formula  symmetry  method  result
Sc4FeAl  C2/c  r2SCAN  resistivity times mean free path along worst axis 71.5 ×10⁻¹⁶ Ω m²
rhombohedral Hf₄MoC₃N₂  R-3m, #166  r2SCAN  resistivity times mean free path along worst axis 77.4 ×10⁻¹⁶ Ω m²
rhombohedral SrPdGa₂  R-3m, #166  r2SCAN  resistivity times mean free path along worst axis 35.0 ×10⁻¹⁶ Ω m²; spin polarisation of current -2 %
monoclinic Zr₂TiC₂  C2/m, #12  r2SCAN  resistivity times mean free path along worst axis 38.9 ×10⁻¹⁶ Ω m²
Ca2YMgTe4  P2/m  r2SCAN+rVV10  resistivity times mean free path along worst axis 45.7 ×10⁻¹⁶ Ω m²
Bi2SbAs  R-3m  r2SCAN+rVV10  resistivity times mean free path along worst axis 73.6 ×10⁻¹⁶ Ω m²
orthorhombic Mn₃B  Cmcm, #63  r2SCAN  resistivity times mean free path along worst axis 46.6 ×10⁻¹⁶ Ω m²
orthorhombic BiTiS₃  Pnma, #62  r2SCAN+rVV10  resistivity times mean free path along worst axis 262 ×10⁻¹⁶ Ω m²; spin polarisation of current 98 %
monoclinic Zr₃TiN  C2/m, #12  r2SCAN  resistivity times mean free path along worst axis 47.5 ×10⁻¹⁶ Ω m²
monoclinic Ba₅LaPt₄  C2/m, #12  r2SCAN  resistivity times mean free path along worst axis 42.7 ×10⁻¹⁶ Ω m²
orthorhombic Er₃Ir₃Ga₈  Immm, #71  r2SCAN  resistivity times mean free path along worst axis 34.7 ×10⁻¹⁶ Ω m²
Ba2MgAu3Zn4  P-4m2  r2SCAN  resistivity times mean free path along worst axis 28.3 ×10⁻¹⁶ Ω m²
hexagonal Mg₄Pt₂AlGe  P-6m2, #187  r2SCAN  resistivity times mean free path along worst axis 232 ×10⁻¹⁶ Ω m²
Fe2Ni  P-3m1  r2SCAN  resistivity times mean free path along worst axis 9.33 ×10⁻¹⁶ Ω m²; spin polarisation of current 60 %
tetragonal Co₅Si  P4/mmm, #123  r2SCAN  resistivity times mean free path along worst axis 16.7 ×10⁻¹⁶ Ω m²; spin polarisation of current 42 %
tetragonal La₄Y₅  I4/mmm, #139  r2SCAN  resistivity times mean free path along worst axis 36.8 ×10⁻¹⁶ Ω m²; spin polarisation of current 11 %
SrPd2AsP  I4/mmm  r2SCAN  resistivity times mean free path along worst axis 78.9 ×10⁻¹⁶ Ω m²
rhombohedral Ge₃Te₄  R-3m, #166  r2SCAN+rVV10  resistivity times mean free path along worst axis 21.4 ×10⁻¹⁶ Ω m²
monoclinic Cr₅Te₂Se₆  C2/m, #12  r2SCAN  resistivity times mean free path along worst axis 64.6 ×10⁻¹⁶ Ω m²; spin polarisation of current 77 %
triclinic NaBi₆O₄(AsO₄)₄  P-1, #2  r2SCAN  resistivity times mean free path along worst axis 224 ×10⁻¹⁶ Ω m²; spin polarisation of current -92 %
La2Pd5Ga4  Fmmm  r2SCAN  resistivity times mean free path along worst axis 23.7 ×10⁻¹⁶ Ω m²
tetragonal YFeNiP₂  I-4m2, #119  r2SCAN  resistivity times mean free path along worst axis 17.2 ×10⁻¹⁶ Ω m²; spin polarisation of current 33 %
orthorhombic Mn₂FeAs₂  Ibam, #72  r2SCAN  resistivity times mean free path along worst axis 64.3 ×10⁻¹⁶ Ω m²; spin polarisation of current 80 %
orthorhombic SrIrCu₃  Cmcm, #63  r2SCAN  resistivity times mean free path along worst axis 26.3 ×10⁻¹⁶ Ω m²
monoclinic CrAl₃  C2/m, #12  r2SCAN  resistivity times mean free path along worst axis 50.2 ×10⁻¹⁶ Ω m²
Sc3Zr5  Pmm2  r2SCAN  resistivity times mean free path along worst axis 46.5 ×10⁻¹⁶ Ω m²
rhombohedral Sc₂MgZn₁₆  R3m, #160  r2SCAN  resistivity times mean free path along worst axis 20.0 ×10⁻¹⁶ Ω m²
monoclinic Mg₈Pt₂Ag  C2/m, #12  r2SCAN  resistivity times mean free path along worst axis 18.9 ×10⁻¹⁶ Ω m²
LaRh2Ge2  I4/mmm  r2SCAN  resistivity times mean free path along worst axis 23.1 ×10⁻¹⁶ Ω m²
Ba3Pd6Sb2As  P-3m1  r2SCAN+rVV10  resistivity times mean free path along worst axis 49.9 ×10⁻¹⁶ Ω m²
La6GeS4  Cmcm  r2SCAN+rVV10  resistivity times mean free path along worst axis 47.7 ×10⁻¹⁶ Ω m²; spin polarisation of current -21 %
ScFe2Ge2  I4/mmm  r2SCAN  resistivity times mean free path along worst axis 18.5 ×10⁻¹⁶ Ω m²; spin polarisation of current 51 %